Simulation summary

Compound	Space group	Method	Result
TiTa<sub>4</sub>Nb<sub>4</sub>	I4/mmm, #139	r2SCAN	magnitude of C<sub>Q</sub>(Ta) 113 MHz; highest-frequency Ta NQR line 24.1 MHz; V<sub>zz</sub>(Nb) -1.34 ×10²¹ V/m²; asymmetry parameter η of the Nb EFG tensor 0.21; magnitude of C<sub>Q</sub>(Nb) 10.3 MHz; highest-frequency Nb NQR line 1.72 MHz
C4H12AlN	P21/c	r²SCAN+rVV10	magnitude of C<sub>Q</sub>(Al) 13.8 MHz; highest-frequency Al NQR line 3.75 MHz
Lu<sub>2</sub>Cu<sub>2</sub>O<sub>2</sub>SeS	P4mm, #99	r2SCAN	magnitude of C<sub>Q</sub>(S) 2.30 MHz; highest-frequency S NQR line 1.15 MHz
Cs<sub>5</sub>SbSe<sub>4</sub>Br<sub>2</sub>	Amm2, #38	r²SCAN+rVV10	magnitude of C<sub>Q</sub>(Br) 22.9 MHz; highest-frequency Br NQR line 11.5 MHz
Pa<sub>2</sub>MgSb<sub>2</sub>N<sub>2</sub>	C2/m, #12	r2SCAN	magnitude of C<sub>Q</sub>(Sb) 16.1 MHz; highest-frequency Sb NQR line 4.44 MHz; V<sub>zz</sub>(N) 1.66 ×10²¹ V/m²; asymmetry parameter η of the N EFG tensor 0.07; magnitude of C<sub>Q</sub>(N) 0.822 MHz; highest-frequency N NQR line 0.631 MHz
CsCuBrCl	Cmcm, #63	r²SCAN+rVV10	magnitude of C<sub>Q</sub>(Cu) 5.25 MHz; highest-frequency Cu NQR line 2.62 MHz; V<sub>zz</sub>(Br) 18.3 ×10²¹ V/m²; asymmetry parameter η of the Br EFG tensor 0.54; magnitude of C<sub>Q</sub>(Br) 137 MHz; highest-frequency Br NQR line 71.7 MHz
Ni<sub>2</sub>RuZnC	P4/mmm, #123	r2SCAN	magnitude of C<sub>Q</sub>(Ru) 71.2 MHz; highest-frequency Ru NQR line 21.3 MHz; V<sub>zz</sub>(Zn) 4.33 ×10²¹ V/m²; asymmetry parameter η of the Zn EFG tensor 0.00; magnitude of C<sub>Q</sub>(Zn) 12.8 MHz; highest-frequency Zn NQR line 3.83 MHz
ordered MnNi<sub>2</sub>Ga<sub>0.5</sub>Al<sub>0.5</sub>	P4/mmm, #123	r2SCAN	magnitude of C<sub>Q</sub>(Ga) 3.54 MHz; highest-frequency Ga NQR line 1.77 MHz; V<sub>zz</sub>(Al) 0.19 ×10²¹ V/m²; asymmetry parameter η of the Al EFG tensor 0.00; magnitude of C<sub>Q</sub>(Al) 0.690 MHz; highest-frequency Al NQR line 0.207 MHz